LAK on r2SCAN geometries predicts that an O atom (neighbours Ga at 1.91 Å (which has 4 O), In at 2.08 Å (5 O), Zn at 2.19 Å (4 O), In at 2.38 Å (3 O); 2.98 Å from the defect) at an O vacancy holding one H (charge -1; as H on metal; the missing O was bonded to 3 In and 1 Zn; nearest metals In at 2.1 Å, Zn at 2.3 Å, In at 2.5 Å, In at 2.8 Å and Ga at 3.0 Å) in amorphous InGaZnO4 (a-InGaZnO4) (remark: such values missed their lab check; a learned potential made the glass; it may ionize in a larger cell; metals trap two of the electrons, and in HSE06 such forms are almost never as stable as charge +1; includes a lasting rearrangement of the glass) has a quadrupole coupling C_Q of ¹⁷O of 3.23 MHz and a field-gradient asymmetry η of 0.60.

r2SCAN ΔSCF on r2SCAN+rVV10 geometries gives an N atom (in C4H14N3Zr; bonded to 2 H and Zr; accepting an H bond from N) of the adsorbed product of the step N-Zr(NMe2)3* + NH3 → N-Zr(NH2)(NMe2)2* + HNMe2 (earlier: Zr(NMe2)4 binds at N-H and loses NMe2 as HNMe2) on NH2- and NH-covered beta-phase Si3N4(0001) (6.0 and 6.0 per nm², respectively) (θ = 0.67 nm⁻²) (remark: its lab check passed, but had no case like this; the product may have lower forms) a core-level N 1s binding energy (from the vacuum level of the adsorbate-free surface, calibrated to one measured line) of 401.05 eV, a core-level N 1s binding-energy shift (relative to the substrate's own line) of 0.63 eV, an initial-state part of the N 1s shift (relative to the substrate's own line) of 0.00 eV and a final-state (screening) part of the N 1s shift (relative to the substrate's own line) of 0.63 eV.

HSE06 on r2SCAN geometries predicts that a Ga atom (bonded to 4 O; 3.99 Å from the defect) at an O vacancy (charge 0; the missing O was bonded to 2 Ga and 1 Zn; nearest metals Zn at 1.6 Å, Ga at 1.6 Å, Ga at 2.7 Å, Zn at 3.7 Å and Ga at 3.7 Å) in amorphous Ga-Zn oxide (Ga:Zn = 1:1) (remark: such values missed their lab check; a learned potential made the glass) has a quadrupole coupling C_Q of ⁷¹Ga of 22.2 MHz.

transition-state theory on optB88-vdW//r2SCAN+rVV10 predicts that a full inhibitor layer of N,N-dimethylaniline (bound by PhNMe2 → PhNMe2*) on amorphous Al2O3 with 7.2 OH per nm² (1.11 nm² cell, 0.9 molecules per nm²) (remark: r2SCAN+rVV10 missed its lab check on layers' densities and losses; another form might fill its gaps; one patch of a glass that a learned potential made; the slab has a lower form; this layer may not form) has a log10 of the rate constant of molecular desorption in s⁻¹ (150 °C) of 2.6, a log10 of the rate constant of molecular desorption in s⁻¹ (250 °C) of 5.9, a log10 of the rate constant of molecular desorption in s⁻¹ (350 °C) of 8.0 and a log10 of the rate constant of molecular desorption in s⁻¹ (450 °C) of 9.5.

r2SCAN gives an O atom (bonded to 4 Zn; 2.42 Å from the defect) at interstitial H (charge -1; as H on metal; nearest metals In at 1.8 Å, Zn at 1.9 Å, In at 2.5 Å, In at 2.8 Å and Zn at 2.8 Å) in amorphous oxide of In and Zn in the atomic ratio 1:1 (remark: such values missed their lab check; a learned potential made the glass; usually not the lowest form at this charge) a quadrupole coupling C_Q of ¹⁷O of 2.63 MHz and a field-gradient asymmetry η of 0.52.

ωB97M-V//ωB97X-D3(BJ) predicts that gaseous PtO(OH)2 (name: dihydroxooxoplatinum) has a ground-state spin multiplicity of 1.

ωB97M-V//ωB97X-D3(BJ) gives the gas-phase protolysis TiF4 + HCl → TiClF3 + HF (remark: this method missed its lab check on activation energies) an activation enthalpy at 298 K (from separated reactants, singlet path) of 50.6 kJ/mol.

optB88-vdW//rev-vdW-DF2 predicts that the splitting of surface-bound Si3H8 into surface-bound SiH3SiH2SiH2 and one hydrogen adatom on the silicon/titanium-terminated (131) face of C54 TiSi2 (a-axis shortest, c-axis longest) (remark: the same calculation in rev-vdW-DF2 missed its lab check; it probably has a faster way to split) has an activation barrier from the adsorbed reactant of 0.09 eV and an energy of the transition state relative to the gas-phase reactant of -1.80 eV.

HSE06 ΔSCF on r2SCAN+rVV10 geometries gives a Si atom (bonded to 3 Cl and Si, and to 2 O of the surface) of intact adsorbed Si2Cl6 on OH-terminated m-HfO2(-111) (terminal OH: 2.3 nm⁻², bridging OH: 2.3 nm⁻²) (θ = 0.76 nm⁻²) (remark: its lab check passed, but had no case like this; partly dissociated, with a bond stretched by over 18%; at best metastable, as a reacted form is lower) a core-level Si 2p3/2 binding energy (from the vacuum level of the adsorbate-free surface, calibrated to one measured line) of 107.44 eV.

LDA on PBEsol geometries gives a random distribution of C on the N sublattice of Ta2N [P-3m1] (c = 12.1/100 per lattice site, or 36% relative to N sites only) a density of states at the Fermi level of 0.36 states/(eV atom).

HSE06-D3(BJ)//r2SCAN+rVV10 gives the etch step (*Si)SiF3 + HCl(g) → *SiH + SiClF3(g) (HCl breaking the last Si-Si back bond; once the site has reacted with 2 F2) on Si(111), with one F on each top Si atom (1.15 nm² cell) (remark: an adsorbed atom starts beneath the surface; its k-points omit Γ, so the gap may be too wide; may include the relief of strain in an etched pit; other bonds change too; the product probably lies well above its usual form) a calculated gap of the thin slab with its surface states (after the step, with any gaseous product gone) of 1.94 eV, a highest occupied level of the slab (after the step, with any gaseous product gone, relative to vacuum) of -7.21 eV and a lowest unoccupied level of the slab (after the step, with any gaseous product gone, relative to vacuum) of -5.27 eV.

HSE06 ΔSCF on r2SCAN geometries gives an In atom (neighbours O at 2.07, 2.10, 2.12, 2.21, 2.30 and 2.33 Å; nearest metal Zn at 2.97 Å) in amorphous mixed oxide of indium, gallium and zinc in the atomic proportions 1:1:4 (melt-quench model no. 4, without defects) (remark: not checked against measurements; a learned potential made the glass) a core-level In 3d binding-energy shift (relative to its element's mean in the defect-free film) of -0.05 eV.

r2SCAN-D4/SMD//B3LYP-D4 gives the aqueous cleavage of the Si-N bond of Si(NH2)2(OH)-N(SiH3)2 (a cluster model of silicon nitride) by water (3 further explicit waters, in pure water, associative path) (remark: this method missed its lab check; the change with temperature is unreliable; probably overstates the barrier, as another protonated group would leave first; ωB97M-V's Si-N barriers are far below those from measured etch rates) a log10 of the Eyring rate per bond in s⁻¹ (80 °C, in pure water) of 2.5 and a log10 of the Eyring rate per bond in s⁻¹ (160 °C, in pure water) of 4.1.

PBEsol on HSE06 geometries predicts that Sc replacing Si in alpha-quartz SiO2 [P3221] (charge 0, spin 1/2, about C1 symmetry, nucleus: Si with 4 O at 1.60 to 1.63 Å, 3.47 Å from the atom with the most spin) (remark: HSE06, which gave the structure, may spread the hole too far; the isotropic part lacks core polarization) has an isotropic ²⁹Si hyperfine coupling a of 3.45 MHz and an axial ²⁹Si hyperfine coupling b (A∥ = a + 2b) of -0.40 MHz.

HSE06 ΔSCF on r2SCAN geometries gives the O atom (of those within 4 Å) whose 1s level changes most at interstitial H (charge -1) in amorphous In-Ga-Zn oxide (In:Ga:Zn = 2:1:2) (remark: not checked against measurements; a learned potential made the glass; some sites aren't minima in HSE06; some sites include a lasting rearrangement of the glass; most sites probably have a lower form) a scatter (1σ) of the core-level O 1s binding-energy shift (over 16 sites) of 0.34 eV.

HSE06 on r2SCAN geometries gives an O atom (bonded to 3 In and 1 Zn; 3.15 Å from the defect) at an O vacancy holding one H (charge -1; as H on metal; the missing O was bonded to 3 In and 1 Zn; nearest metals In at 2.0 Å, In at 2.1 Å, Zn at 2.3 Å, In at 2.5 Å and Zn at 3.3 Å) in amorphous mixed oxide of indium, gallium and zinc in the atomic proportions 2:1:1 (remark: such values missed their lab check; a learned potential made the glass; it may ionize in a larger cell; metals trap two of the electrons, and in HSE06 such forms are almost never as stable as charge +1; includes a lasting rearrangement of the glass) a quadrupole coupling C_Q of ¹⁷O of 2.70 MHz.

binary-encounter-Bethe (BEB) theory on Hartree-Fock orbitals with an ωB97M-V threshold predicts that gaseous Nb(OH) (name: hydroxoniobium) (remark: not checked against measurements; Hartree-Fock's electronic state may differ from DFT's) has a total electron-impact ionization cross section at 8 eV of 0.379 Å², a total electron-impact ionization cross section at 10 eV of 1.19 Å², a total electron-impact ionization cross section at 12 eV of 2.05 Å², a total electron-impact ionization cross section at 15 eV of 3.21 Å², a total electron-impact ionization cross section at 20 eV of 4.80 Å² and a total electron-impact ionization cross section at 30 eV of 6.58 Å².

HSE06 (partly with r2SCAN force constants) + T-matrix and Boltzmann transport predicts that Ag replacing Si in 3C-SiC (neutral defect with 3 unpaired electrons) (remark: the same calculation in r2SCAN missed its lab check; leaves out scattering by the defect's spin or reorientation; may not be converged in the phonon mesh; rough, as it's largely extrapolated to long waves; from a small supercell, whose images affect the defect strongly) has a lattice thermal conductivity at 300 K (1e21 defects/cm³) of 66.1 W/(m K).

r2SCAN+rVV10 predicts that O-deficient, Mg-doped monoclinic HfO2 (P21/c), 6.25% of cation sites holding Mg and 3.12% of O sites empty for charge neutrality (Hf30Mg2O62 SQS supercell, one configuration, matched to the polar phase's (111) plane at +2% biaxial strain, own lowest-energy orientation) has a mean Born effective charge of Mg of 2.27 e, a mean Born effective charge of Hf of 5.09 e and a mean Born effective charge of O of -2.54 e.

one-shot HSE06 on r2SCAN+rVV10 orbitals and geometries gives bulk zinc blende (F-43m) AlN (remark: not checked against measurements) an energy relative to the bulk wurtzite (P63mc) phase of 51.4 meV per cation.

optB88-vdW//rev-vdW-DF2 predicts that the reaction Ni(CH2CHCH2)(Cp)* + H* → Ni(Cp)* + CH3CHCH2* on Al/Ni-terminated NiAl(110) (remark: the same calculation in rev-vdW-DF2 missed its lab check; the path may rise further; only an estimate, as no saddle converged) has an activation barrier from the separately adsorbed reactants of 0.77 eV.

ωB97M-V//ωB97X-D3(BJ) gives the gas-phase dissociation AlMe(SMe)⁺ → Al(SMe) + CH3⁺ (remark: not checked against measurements) a dissociation energy at 0 K of 4.97 eV.

RPBE on rescaled rev-vdW-DF2 geometries predicts that Pt in place of one Si atom 4.5 Å below the Si-terminated hexagonal MoSi2(10-11) surface (remark: the same calculation in rev-vdW-DF2 missed its lab check on pure metals) has a substitution energy (Pt taken from solid Pt, Si returned to solid Si) of 1.26 eV.

r2SCAN+rVV10 predicts that C2H2/Cu(111), clean surface (adsorbed without dissociation, 1.14/nm²) has a work function change on adsorption of -0.50 eV.